diffusion of the pair of substitutional O and a vacancy on N sites along the Σ13 (31-40) twin boundary in WC-type TaN; RPBE (remark: not checked against measurements); defect segregation energy, E<sub>seg</sub>, from the TaN bulk to the boundary (negative for attraction): -3.60 eV